Relaxed structures from a DFT study of Ga on Si's site near the interface of Si3N4 on the polar faces of Al0.25Ga0.75N

They can include metastable forms and reference structures, such as a clean host or a free molecule. Learned potentials proposed many of the starting structures, and made any amorphous part.

A periodic cell (Al20Ga56H21N146Si49, charge -1), relaxed in r2SCAN:
292
Lattice="11.4786 0 0 -0.4415 11.4701 0 -0.3003 -0.2072 23.7841" pbc="T T T"
H 7.259 10.265 0.011
N 10.219 1.171 0.485
N 9.182 4.347 0.728
N 4.311 11.038 0.749
N 6.991 1.947 0.802
N 3.851 2.682 0.849
N 6.106 4.999 0.776
N -0.025 6.485 0.813
N 0.766 3.476 0.87
N 5.248 8.004 0.907
N 2.108 8.837 0.925
N 10.567 9.627 0.886
N 1.643 0.366 0.972
N 3.095 5.769 1.004
N 8.311 7.335 0.956
N 7.471 10.386 0.994
Ga 8.746 2.45 1.243
Al 9.263 10.921 1.291
Ga 6.536 0.236 1.407
Ga 3.369 0.849 1.427
Al 0.421 1.639 1.359
Ga 5.697 3.159 1.409
Ga 1.768 7.004 1.448
Ga 10.147 7.816 1.419
Al 0.842 10.131 1.446
Ga 2.581 4.054 1.481
Ga 10.941 4.768 1.507
Ga 7.852 5.533 1.47
Al 4.766 6.236 1.457
Ga 6.989 8.598 1.54
Ga 3.877 9.284 1.461
N 9.222 10.91 3.229
N 0.359 1.723 3.284
N 8.785 2.48 3.266
N 6.523 0.175 3.364
N 3.497 0.924 3.383
N 5.664 3.296 3.368
N 2.576 4.018 3.432
N 10.956 4.78 3.407
N 7.826 5.515 3.394
N 4.83 6.301 3.384
N 1.733 7.07 3.445
N 10.09 7.814 3.37
N 3.897 9.292 3.411
N 0.855 10.053 3.367
N 6.944 8.586 3.454
Ga 1.687 0.417 3.916
Ga 10.095 1.209 3.938
Ga 6.995 1.979 3.923
Al 3.046 5.794 3.936
Ga 10.54 9.63 3.945
Ga 3.907 2.72 3.99
Ga 0.81 3.472 4
Ga 9.187 4.243 3.985
Al 6.087 5.031 3.982
Ga -0.041 6.568 4.022
Ga 8.319 7.316 3.997
Al 5.211 8.057 4.008
Al 2.138 8.828 3.999
Ga 7.454 10.409 3.957
Ga 4.343 11.107 4.021
N 1.693 0.447 5.896
N 10.093 1.21 5.897
N 6.982 1.938 5.902
N 3.897 2.73 5.935
N 9.239 4.278 5.932
N 6.102 5.023 5.868
N 3.001 5.818 5.865
N 8.321 7.342 5.933
N 5.185 8.112 5.893
N 2.164 8.837 5.907
N 10.527 9.64 5.898
N 7.416 10.44 5.916
N 0.777 3.521 5.95
N -0.039 6.537 5.974
N 4.367 11.111 5.981
Al 6.542 0.197 6.523
Ga 8.753 2.476 6.515
Ga 5.668 3.24 6.532
Ga 2.572 4.029 6.528
Al 10.977 4.78 6.53
Ga 7.863 5.54 6.506
Ga 4.772 6.304 6.516
Al 1.72 7.077 6.484
Ga 10.104 7.859 6.529
Ga 6.967 8.633 6.499
Al 3.89 9.352 6.516
Ga 0.829 10.131 6.538
Ga 9.201 10.903 6.539
Ga 3.453 0.945 6.555
Ga 0.381 1.716 6.559
N 6.53 0.213 8.43
N 10.985 4.781 8.425
N 7.815 5.549 8.441
N 1.722 7.089 8.375
N 6.936 8.626 8.444
N 3.919 9.326 8.407
N 3.418 0.998 8.519
N 0.408 1.694 8.528
N 8.748 2.495 8.457
N 5.626 3.28 8.492
N 2.609 3.999 8.49
N 4.823 6.311 8.476
N 10.094 7.908 8.471
N 0.839 10.19 8.512
N 9.199 10.913 8.491
Ga 9.189 4.307 9.02
Ga -0.047 6.6 9.007
Ga 8.302 7.359 9.003
Al 5.216 8.086 9.018
Ga 10.079 1.232 9.103
Ga 6.973 1.995 9.089
Al 3.896 2.75 9.098
Ga 0.837 3.51 9.126
Al 6.097 5.029 9.051
Ga 3.017 5.811 9.08
Ga 2.147 8.856 9.087
Ga 7.418 10.406 9.079
Ga 4.303 11.133 9.053
Al 1.712 0.453 9.152
Ga 10.55 9.693 9.168
N 9.182 4.323 10.94
N 6.113 5.01 10.946
N -0.032 6.654 10.927
N 8.323 7.391 10.911
N 5.202 8.091 10.901
N 10.058 1.307 11.043
N 3.9 2.768 10.995
N 2.955 5.852 11.027
N 2.171 8.821 11.049
N 7.418 10.421 11.042
N 4.256 11.061 10.993
N 1.677 0.471 11.066
N 7.031 1.993 11.061
N 0.813 3.503 11.126
N 10.544 9.768 11.18
Ga 10.958 4.876 11.499
Ga 6.453 0.182 11.58
Al 0.343 1.715 11.636
Al 8.779 2.591 11.566
Ga 5.66 3.24 11.63
Ga 7.849 5.631 11.568
Ga 4.77 6.285 11.554
Al 1.656 7.09 11.638
Ga 10.08 7.917 11.568
Ga 6.968 8.606 11.554
Al 3.92 9.28 11.569
Ga 3.461 0.974 11.704
Ga 9.123 11.037 11.742
Ga 2.604 4.066 11.764
Ga 0.925 10.14 11.817
H 0.211 1.504 13.211
H 3.671 1.132 13.274
N 6.09 0.058 13.413
N 8.942 2.972 13.368
N 10.778 5.234 13.412
N 6.957 8.302 13.445
N 8.056 5.79 13.482
N 4.986 6.143 13.456
N 1.366 7.219 13.495
N 9.958 7.855 13.457
N 4.048 8.743 13.506
N 2.966 4.283 13.631
N 5.582 3.181 13.739
N 1.54 9.921 13.731
N 9.028 0.028 13.772
H -0.028 4.577 13.847
H 6.558 3.438 13.935
Si 9.141 4.595 13.913
H 4.259 9.678 13.896
Si 8.374 7.434 13.992
Si 5.464 7.654 14.038
Si -0.24 6.881 14.053
H 0.411 2.689 14.249
Si 4.552 4.69 14.224
Si 2.345 8.44 14.228
H 9.332 11.013 14.337
Si 5.63 1.393 14.456
Si 8.847 1.747 14.544
Si 6.968 11.213 14.452
N 0.53 3.43 14.952
Si 0.879 10.721 15.021
N 7.278 1.41 15.135
Si 2.167 3.904 15.076
N 1.53 0.916 15.33
N 10.663 10.729 15.479
N 9.189 4.352 15.582
N 3.397 2.809 15.716
N 8.448 7.855 15.703
N 6.616 10.198 15.747
N 4.681 0.543 15.766
N 10.085 1.873 15.754
N -0.424 6.788 15.781
N 5.655 7.681 15.767
N 2.764 8.226 15.893
Si 10.601 3.486 16.002
N 4.715 4.913 15.972
Si -0.09 0.877 16.124
Si 3.023 1.253 16.147
H 9.024 5.143 16.189
N 1.952 5.27 16.152
Si 7.032 8.612 16.295
N 1.286 10.178 16.649
Si 9.814 7.596 16.721
Si 4.283 8.02 16.662
Si 5.333 10.937 16.738
H 6.463 2.161 16.935
Si 4.558 3.411 16.873
Si 0.481 5.738 16.87
Si 3.399 5.426 17.031
Si -0.36 10.253 17.096
Si 2.551 9.395 17.314
N 4.281 9.67 17.28
N -0.381 4.221 17.431
N 5.728 2.426 17.596
N 10.36 8.932 17.741
N -0.124 0.36 17.826
N 2.567 1.458 17.785
H 6.9 6.063 17.755
N 3.676 6.872 17.906
N 6.921 0.164 17.987
N 9.483 6.465 17.951
N 7.147 8.821 17.992
N 3.51 4.087 18.08
H 2.018 0.722 18.203
N 0.708 6.76 18.228
H 8.848 2.187 18.541
Si 8.027 6.012 18.708
Si 7.457 10.414 18.707
Si 2.704 2.813 18.846
Si 10.156 3.931 18.931
Si 2.2 7.198 18.947
Si 5.974 1.283 18.994
N 9.747 2.244 19.013
N 2.208 8.95 18.986
N 8.451 4.439 19.238
Si 10.734 6.577 19.174
Si 10.442 0.703 19.294
N 9.074 10.682 19.328
Si 10.207 9.295 19.469
Si 6.615 8.2 19.582
N 5.032 -0.052 19.76
N 3.912 2.295 19.938
N 1.371 3.126 19.91
N 11.024 5.068 19.907
N 5.628 4.761 20.071
Ga 4.419 6.234 20.088
N 7.619 6.939 20.118
N 5.013 8.061 20.108
N 2.436 6.009 20.171
N 10.094 7.765 20.2
N 6.75 9.845 20.157
N 2.185 0.346 20.342
N 6.536 2.374 20.259
Si 7.222 3.973 20.33
N 0.079 9.907 20.336
Si 1.796 10.05 20.344
Si 3.819 0.728 20.624
Si 5.029 3.271 20.65
Si 1.148 4.813 20.572
Si 4.874 9.788 20.625
Si 1.187 1.635 20.927
H -0.276 10.656 20.941
N 11.059 0.945 21.012
Si 8.835 7.405 21.36
N 3.209 9.904 21.443
H 0.257 8.28 21.634
Si 7.345 10.135 21.767
N 8.434 0.32 21.991
N 7.41 4.237 22.081
H 7.61 0.904 22.171
N 8.293 8.794 22.159
N 5.594 10.19 22.24
N 4.1 0.936 22.313
N 4.564 3.606 22.279
N 0.74 4.933 22.278
N 9.532 6.02 22.315
Si 9.868 1.265 22.383
N 1.708 2.333 22.426
N 10.158 3.04 22.402
H 5.531 6.089 22.39
N 0.394 7.836 22.524
Si 9 4.388 22.741
Si 5.832 4.691 22.807
Si -0.236 6.353 22.8
Si 4.082 10.813 22.778
Si 3.449 2.396 22.911
Si 0.404 3.403 22.925
H 8.001 7.251 23.724
H 4.979 7.848 23.67
H 1.588 8.482 23.678
H 10.363 9.282 23.652

A periodic cell (Al20Ga56H21N146Si49, charge -1), relaxed in r2SCAN:
292
Lattice="11.4786 0 0 -0.4415 11.4701 0 -0.3003 -0.2072 23.7841" pbc="T T T"
N 10.189 1.175 0.486
N 6.908 2.257 0.606
N 9.228 4.365 0.741
N 4.305 11.029 0.74
N 6.155 4.891 0.788
N -0.019 6.487 0.819
N 3.815 2.638 0.889
N 0.773 3.463 0.879
N 8.3 7.347 0.948
N 5.262 7.993 0.872
N 2.116 8.833 0.915
N 10.55 9.626 0.879
N 1.615 0.35 0.965
N 3.095 5.739 1.035
N 7.45 10.461 0.959
Ga 8.783 2.497 1.231
Ga 6.499 0.319 1.273
Al 4.801 6.194 1.349
Al 9.26 10.929 1.286
Ga 3.337 0.807 1.44
Al 0.41 1.634 1.36
Ga 1.78 6.998 1.44
Ga 10.143 7.813 1.409
Ga 3.89 9.26 1.45
Al 0.83 10.111 1.435
Ga 2.556 4.034 1.495
Ga 10.973 4.776 1.518
Ga 7.862 5.542 1.47
Ga 6.979 8.63 1.503
Ga 5.527 3.198 1.645
N 8.755 2.479 3.228
N 9.216 10.915 3.216
N 6.521 0.243 3.252
N 0.35 1.722 3.283
N 4.848 6.294 3.338
N 3.479 0.916 3.39
N 2.572 4.006 3.445
N 10.959 4.778 3.414
N 7.829 5.523 3.398
N 1.738 7.07 3.438
N 10.089 7.814 3.36
N 6.941 8.609 3.42
N 3.903 9.295 3.397
N 0.849 10.047 3.358
N 5.641 3.286 3.498
Ga 1.669 0.404 3.924
Ga 10.087 1.21 3.928
Al 3.06 5.794 3.908
Ga 10.533 9.627 3.938
Ga 7.438 10.434 3.912
Ga 7.003 1.976 3.974
Ga 0.804 3.47 4.012
Ga 9.186 4.253 3.98
Al 6.092 5.061 4.003
Ga -0.037 6.572 4.021
Ga 8.316 7.333 3.986
Al 5.214 8.05 3.979
Al 2.14 8.828 3.99
Ga 4.353 11.114 3.989
Ga 3.853 2.698 4.054
N 3.006 5.818 5.849
N 1.688 0.445 5.896
N 10.086 1.217 5.883
N 6.985 1.936 5.918
N 9.236 4.276 5.923
N 6.102 5.03 5.879
N 8.318 7.349 5.92
N 5.187 8.11 5.868
N 2.164 8.84 5.895
N 10.521 9.644 5.888
N 7.403 10.454 5.877
N 3.885 2.724 5.972
N 0.774 3.52 5.955
N -0.04 6.54 5.968
N 4.377 11.115 5.952
Al 6.54 0.195 6.532
Ga 8.759 2.48 6.529
Ga 5.663 3.247 6.543
Ga 2.564 4.04 6.542
Al 10.975 4.783 6.529
Ga 7.866 5.548 6.508
Ga 4.768 6.31 6.518
Al 1.723 7.077 6.476
Ga 10.102 7.863 6.526
Ga 6.964 8.641 6.483
Al 3.894 9.352 6.499
Ga 0.824 10.127 6.537
Ga 9.192 10.906 6.526
Ga 3.449 0.932 6.566
Ga 0.377 1.716 6.563
N 6.53 0.212 8.429
N 10.983 4.781 8.42
N 7.818 5.55 8.437
N 1.724 7.088 8.366
N 6.937 8.63 8.428
N 3.922 9.328 8.389
N 3.418 0.991 8.519
N 0.406 1.694 8.525
N 8.749 2.496 8.46
N 5.627 3.28 8.494
N 2.607 4.001 8.495
N 4.823 6.312 8.471
N 10.094 7.908 8.463
N 0.836 10.187 8.505
N 9.195 10.914 8.476
Ga 9.191 4.309 9.027
Ga -0.047 6.601 9.005
Ga 8.303 7.361 9.002
Al 5.218 8.088 9.012
Ga 10.079 1.228 9.108
Ga 6.973 1.995 9.097
Al 3.895 2.749 9.103
Ga 0.835 3.51 9.133
Al 6.098 5.031 9.054
Ga 3.016 5.813 9.086
Ga 2.149 8.855 9.082
Ga 7.419 10.406 9.082
Ga 4.304 11.129 9.059
Al 1.709 0.449 9.152
Ga 10.547 9.693 9.168
N 9.185 4.32 10.942
N 6.116 5.007 10.944
N -0.032 6.651 10.921
N 8.327 7.388 10.906
N 5.207 8.089 10.89
N 10.06 1.303 11.043
N 3.902 2.765 10.995
N 2.956 5.851 11.026
N 2.173 8.82 11.038
N 7.42 10.419 11.04
N 4.259 11.059 10.991
N 1.675 0.469 11.057
N 7.034 1.992 11.06
N 0.814 3.5 11.128
N 10.542 9.765 11.174
Ga 10.961 4.875 11.509
Ga 6.455 0.18 11.585
Al 0.346 1.711 11.639
Al 8.782 2.589 11.573
Ga 5.661 3.237 11.639
Ga 7.851 5.628 11.573
Ga 4.772 6.283 11.554
Al 1.655 7.09 11.634
Ga 10.082 7.913 11.574
Ga 6.971 8.602 11.554
Al 3.923 9.277 11.564
Ga 3.458 0.97 11.707
Ga 2.607 4.064 11.775
Ga 0.925 10.14 11.817
Ga 9.124 11.035 11.754
H 0.22 1.491 13.213
H 3.645 1.118 13.271
N 6.1 0.064 13.415
N 8.952 2.967 13.372
N 10.787 5.228 13.418
N 6.964 8.292 13.438
N 8.062 5.78 13.482
N 4.99 6.138 13.45
N 1.364 7.225 13.484
N 9.963 7.847 13.462
N 4.053 8.745 13.483
N 2.973 4.278 13.636
N 5.592 3.175 13.735
N 1.535 9.932 13.716
N 9.038 0.023 13.773
H 6.567 3.434 13.932
H -0.02 4.571 13.857
Si 9.15 4.589 13.922
H 4.264 9.675 13.883
Si 8.379 7.425 13.997
Si 5.466 7.651 14.03
Si -0.232 6.876 14.066
Si 4.56 4.686 14.232
Si 2.346 8.451 14.209
H 0.418 2.685 14.265
H 9.343 11.009 14.342
Si 5.644 1.393 14.469
Si 6.977 11.208 14.456
Si 8.86 1.745 14.553
N 0.538 3.43 14.961
Si 0.887 10.72 15.025
N 7.292 1.406 15.143
Si 2.179 3.9 15.09
N 1.54 0.913 15.346
N 10.667 10.729 15.478
N 9.198 4.347 15.59
N 3.41 2.801 15.716
N 8.451 7.834 15.708
N 6.623 10.184 15.74
N 4.691 0.538 15.764
N 10.097 1.872 15.76
N -0.411 6.777 15.794
N 5.652 7.676 15.751
N 2.765 8.256 15.851
Si 10.613 3.487 16.019
N 4.737 4.899 15.973
Si -0.08 0.873 16.132
Si 3.035 1.25 16.162
H 9.021 5.133 16.2
N 1.973 5.256 16.164
Si 7.03 8.593 16.291
Si 4.272 8.01 16.64
Si 9.816 7.573 16.733
N 1.287 10.17 16.651
Si 5.331 10.914 16.73
H 6.465 2.14 16.941
Si 4.568 3.404 16.882
Si 0.513 5.738 16.892
Si 3.43 5.43 17.049
Si -0.358 10.242 17.094
Si 2.547 9.37 17.312
N 4.28 9.66 17.271
N -0.372 4.216 17.45
N 5.732 2.407 17.604
N 10.364 8.918 17.74
N -0.118 0.352 17.826
N 2.603 1.461 17.808
H 6.915 6.032 17.78
N 3.665 6.897 17.843
N 6.927 0.136 17.978
N 9.493 6.451 17.974
N 7.142 8.798 17.987
N 3.533 4.081 18.086
H 2.072 0.716 18.235
N 0.754 6.746 18.256
H 8.855 2.19 18.554
Si 8.033 5.999 18.745
Si 7.463 10.385 18.699
Si 2.717 2.829 18.864
Si 5.996 1.252 18.982
N 9.752 2.236 19.032
Si 10.174 3.927 18.959
Si 2.301 7.157 18.971
N 2.221 8.933 18.982
Si 10.767 6.574 19.182
Si 10.448 0.69 19.287
N 8.468 4.438 19.307
N 9.078 10.668 19.318
Si 10.213 9.283 19.466
Si 6.571 8.176 19.568
N 5.024 -0.05 19.764
N 1.355 3.123 19.908
N -0.444 5.068 19.933
N 3.873 2.338 20.027
N 7.614 6.953 20.135
N 4.977 8.06 20.092
N 6.746 9.836 20.148
N 5.671 4.769 20.203
N 2.458 5.99 20.216
N 10.101 7.758 20.209
N 2.191 0.329 20.332
N 6.549 2.325 20.25
N 0.084 9.895 20.331
Si 1.802 10.024 20.324
Si 7.221 3.94 20.367
Si 3.814 0.738 20.622
Si 1.169 4.831 20.576
Si 4.863 9.759 20.608
Si 5.058 3.275 20.688
Ga 4.455 6.285 20.806
Si 1.201 1.631 20.912
H -0.265 10.644 20.937
N 11.074 0.936 21.009
Si 8.83 7.416 21.355
N 3.193 9.834 21.44
H 7.691 0.963 21.609
H 0.279 8.273 21.647
Si 7.334 10.128 21.753
N 8.433 0.335 21.95
N 7.527 3.955 22.156
N 8.298 8.805 22.177
N 5.583 10.164 22.237
N 4.039 0.837 22.332
N 0.754 4.936 22.298
N 9.523 6.004 22.316
Si 9.877 1.261 22.351
N 1.736 2.327 22.426
N 10.229 3.021 22.416
N 4.733 3.36 22.388
H 4.489 6.348 22.366
N 0.36 7.849 22.554
Si 9.084 4.356 22.742
Si -0.235 6.347 22.801
Si 4.044 10.732 22.751
Si 3.45 2.302 22.934
Si 0.446 3.398 22.929
Si 6.215 3.557 23.225
H 4.974 7.826 23.632
H 10.346 9.275 23.645
H 7.993 7.238 23.714
H 1.576 8.468 23.668
H 6.981 10.088 23.759

A periodic cell (Al20Ga56H21N146Si49, charge +1), relaxed in r2SCAN:
292
Lattice="11.4786 0 0 -0.4415 11.4701 0 -0.3003 -0.2072 23.7841" pbc="T T T"
N 10.18 1.21 0.488
N 0.049 6.641 0.55
N 6.909 2.318 0.584
N 9.225 4.431 0.697
N 6.153 4.945 0.758
N 5.262 8.037 0.846
N 2.138 8.904 0.822
N 10.552 9.689 0.81
N 4.305 11.087 0.77
N 1.617 0.412 0.929
N 3.806 2.689 0.87
N 0.763 3.514 0.859
N 3.115 5.788 0.92
N 8.301 7.395 0.915
N 7.451 10.511 0.972
Ga 8.79 2.554 1.239
Ga 6.502 0.363 1.308
Ga 10.144 7.866 1.332
Al 9.253 10.983 1.317
Al 0.403 1.679 1.371
Ga 10.994 4.896 1.418
Al 4.803 6.241 1.354
Ga 1.815 7.051 1.361
Al 0.834 10.181 1.401
Ga 3.329 0.865 1.459
Ga 2.56 4.101 1.467
Ga 7.858 5.597 1.456
Ga 6.984 8.675 1.504
Ga 3.917 9.316 1.48
Ga 5.519 3.246 1.644
N 8.764 2.522 3.215
N 9.227 10.948 3.221
N 6.527 0.285 3.265
N 0.355 1.761 3.276
N 10.972 4.852 3.321
N 4.843 6.331 3.316
N 10.108 7.85 3.285
N 0.861 10.078 3.31
N 3.477 0.959 3.391
N 2.579 4.062 3.409
N 7.832 5.564 3.373
N 1.749 7.116 3.354
N 6.946 8.644 3.412
N 3.908 9.331 3.397
N 5.642 3.325 3.486
Ga 1.671 0.438 3.937
Ga 10.094 1.248 3.938
Al 3.058 5.839 3.915
Ga 10.547 9.655 3.928
Ga 7.444 10.466 3.93
Ga 7.01 2.02 3.986
Ga 0.804 3.525 3.981
Ga 9.205 4.304 3.952
Al 6.096 5.099 4.001
Ga -0.022 6.621 3.993
Ga 8.335 7.37 3.969
Al 5.223 8.082 3.987
Al 2.143 8.862 3.986
Ga 4.354 11.159 4.007
Ga 3.85 2.744 4.056
N 3.006 5.85 5.838
N 1.691 0.462 5.895
N 10.092 1.239 5.881
N 6.991 1.963 5.918
N 0.776 3.549 5.924
N 9.251 4.303 5.892
N 6.108 5.058 5.87
N -0.028 6.566 5.936
N 8.334 7.374 5.899
N 5.194 8.133 5.866
N 2.167 8.859 5.883
N 10.533 9.661 5.872
N 7.411 10.475 5.882
N 3.885 2.752 5.966
N 4.38 11.139 5.955
Al 6.546 0.216 6.542
Ga 8.769 2.508 6.53
Ga 5.666 3.272 6.55
Ga 2.563 4.066 6.545
Al 10.983 4.809 6.525
Ga 7.878 5.571 6.502
Ga 4.773 6.334 6.526
Al 1.726 7.102 6.489
Ga 10.114 7.882 6.53
Ga 6.974 8.657 6.492
Al 3.898 9.371 6.509
Ga 9.204 10.924 6.532
Ga 3.452 0.957 6.578
Ga 0.383 1.743 6.566
Ga 0.83 10.145 6.553
N 6.535 0.217 8.434
N 10.991 4.792 8.415
N 7.829 5.557 8.429
N 1.727 7.098 8.375
N 6.945 8.632 8.432
N 3.924 9.333 8.397
N 3.423 0.998 8.528
N 0.416 1.702 8.527
N 8.758 2.505 8.459
N 5.631 3.286 8.495
N 2.609 4.011 8.493
N 4.826 6.32 8.475
N 10.106 7.913 8.464
N 0.845 10.191 8.517
N 9.209 10.917 8.479
Ga 9.2 4.316 9.036
Ga -0.039 6.605 9.025
Ga 8.315 7.364 9.012
Al 5.223 8.095 9.026
Ga 10.088 1.234 9.115
Ga 6.98 1.999 9.1
Al 3.896 2.757 9.111
Ga 0.839 3.518 9.143
Al 6.108 5.036 9.054
Ga 3.019 5.819 9.099
Ga 2.155 8.859 9.11
Ga 7.428 10.41 9.086
Ga 4.309 11.132 9.073
Al 1.716 0.452 9.172
Ga 10.556 9.694 9.189
N 6.128 4.998 10.942
N -0.022 6.639 10.943
N 8.343 7.378 10.917
N 5.211 8.085 10.907
N 3.901 2.762 11.007
N 9.192 4.308 10.953
N 2.962 5.84 11.04
N 7.43 10.41 11.042
N 4.262 11.047 11.006
N 1.684 0.452 11.089
N 10.069 1.29 11.054
N 7.039 1.978 11.064
N 0.817 3.492 11.137
N 2.177 8.804 11.072
N 10.555 9.751 11.202
Ga 10.964 4.864 11.529
Ga 6.463 0.164 11.592
Al 8.787 2.574 11.581
Ga 5.669 3.226 11.634
Ga 7.859 5.617 11.583
Ga 4.782 6.27 11.555
Ga 10.096 7.898 11.602
Ga 6.983 8.593 11.557
Al 3.927 9.263 11.602
Ga 3.471 0.965 11.717
Al 0.352 1.702 11.659
Al 1.663 7.069 11.672
Ga 2.603 4.056 11.793
Ga 9.13 11.02 11.76
Ga 0.94 10.117 11.866
H 0.234 1.493 13.237
H 3.696 1.113 13.291
N 6.099 0.012 13.424
N 8.949 2.932 13.387
N 5.006 6.103 13.449
N 6.98 8.275 13.438
N 10.789 5.192 13.452
N 8.07 5.758 13.497
N 1.38 7.148 13.538
N 9.985 7.809 13.494
N 4.055 8.691 13.537
N 5.581 3.135 13.729
N 2.955 4.269 13.668
N 9.028 -0.014 13.8
N 1.565 9.836 13.8
H 6.553 3.392 13.941
H -0.018 4.527 13.868
Si 9.145 4.555 13.935
H 4.256 9.623 13.936
Si 8.389 7.404 14.002
Si 5.487 7.616 14.029
Si -0.223 6.831 14.116
Si 4.561 4.652 14.214
H 0.449 2.642 14.29
Si 2.372 8.345 14.292
H 9.328 10.959 14.352
Si 5.625 1.345 14.455
Si 6.963 11.172 14.481
Si 8.848 1.709 14.567
N 0.552 3.38 15
Si 2.172 3.893 15.129
Si 0.898 10.591 15.112
N 7.273 1.375 15.155
N 1.534 0.792 15.4
N 10.669 10.64 15.527
N 9.199 4.303 15.604
N 3.363 2.732 15.724
N 5.686 7.647 15.736
N 8.453 7.832 15.711
N 4.669 0.477 15.777
N 10.099 1.821 15.779
N 6.588 10.155 15.774
N 4.723 4.817 15.948
N -0.404 6.759 15.87
Si 10.618 3.444 16.021
N 2.79 8.054 15.963
Si -0.093 0.793 16.143
Si 3.027 1.171 16.162
H 9.033 5.091 16.215
N 1.953 5.227 16.274
Si 7.029 8.568 16.293
Si 4.352 7.923 16.704
Si 5.259 10.834 16.748
Si 4.541 3.33 16.832
Si 9.781 7.546 16.756
N 1.273 9.994 16.753
H 6.455 2.095 16.972
Si 0.495 5.739 17.007
Si 3.457 5.403 17.063
Si -0.377 10.17 17.143
Si 2.498 9.127 17.445
N 4.23 9.568 17.358
N 11.073 4.185 17.47
N 5.716 2.379 17.626
N 2.627 1.364 17.821
H 6.749 5.946 17.777
N 10.277 8.891 17.784
N -0.129 0.294 17.862
N 4.018 6.743 17.893
N 6.864 0.082 17.997
N 9.338 6.394 17.953
N 7.096 8.748 18.012
N 3.555 4.013 18.09
H 2.056 0.634 18.224
H 8.861 2.081 18.357
N 0.537 6.75 18.431
Si 7.891 5.941 18.709
Si 7.404 10.344 18.713
Si 2.701 2.75 18.827
Si 10.091 3.849 18.904
Si 5.937 1.18 18.979
N 9.653 2.168 18.995
H 5.501 4.42 19.009
N 8.377 4.369 19.233
Si 10.52 6.478 19.221
N 2.088 8.807 19.194
Si 10.392 0.654 19.278
N 9.003 10.656 19.343
Si 10.107 9.27 19.485
Si 6.511 8.154 19.59
N 4.96 -0.094 19.79
N 1.297 3.007 19.835
Ga 4.207 6.325 19.771
Si 1.53 7.235 19.796
N 10.899 4.951 19.946
N 5.584 4.666 20.004
N 3.81 2.294 20.051
N 2.384 5.784 20.136
N 7.461 6.845 20.143
N 9.872 7.749 20.17
N 4.93 8.047 20.177
N 6.689 9.799 20.173
N 6.492 2.259 20.28
N 2.129 0.289 20.36
Si 7.267 3.799 20.357
Si 1.707 10.024 20.431
Si 1.087 4.638 20.479
N -0.038 9.864 20.452
Si 3.754 0.692 20.649
Si 5.01 3.174 20.722
Si 4.798 9.745 20.653
Si 1.14 1.584 20.906
N 11.006 0.926 21.01
H -0.397 10.675 20.97
Si 8.678 7.372 21.333
N 0.665 7.385 21.448
H 0.125 8.249 21.422
N 3.13 9.854 21.532
H 7.622 0.915 21.719
Si 7.275 10.1 21.773
N 8.393 0.292 21.989
N 7.484 3.996 22.104
N 0.749 4.822 22.208
N 9.53 6.011 22.23
N 8.209 8.748 22.203
N 4.038 0.872 22.338
N 5.54 10.164 22.263
Si 9.831 1.244 22.369
N 1.702 2.294 22.404
N 10.177 3.008 22.404
N 4.718 3.421 22.375
Si -0.166 6.243 22.513
Si 9.069 4.372 22.709
Si 4.029 10.772 22.798
Si 3.418 2.329 22.927
Si 0.408 3.341 22.92
Si 6.203 3.583 23.236
H 4.991 7.931 23.612
H 1.903 8.673 23.584
H 10.194 9.45 23.57
H 7.953 7.329 23.685
H 6.991 10.178 23.767
